With HISS, we obtain for a missing Si atom near the SiO<sub>2</sub>/4H-SiC(1-100) interface (in 4H-SiC at 1.1 Å from interface 2, a (3C, 1O)-coordinated site) (remark: one site in one model; a metastable level in HSE06; includes a wider rearrangement of the stack; its rebonding leaves an atom further out short of a bond; a broken-symmetry spin state; the same calculation in HSE06 missed its lab check) a Fermi level above the 4H-SiC VBM at which charge states -1 and -2 have equal formation energy of 2.70 eV.